Computed values

CuInSn(11-20) surface in R-3m, #166 (film thickness 8.9 Å) was studied in MS0, where its vacuum work function equals 4.3 eV. An Y substitutional on Ba (Y_Ba) in KBa4Bi3O in Fmmm, #69 (site fraction 1/16) was studied in SG4 (remark: doubtful: it includes the strain energy of another functional's geometry), where its ΔE_sub equals 0.3 eV.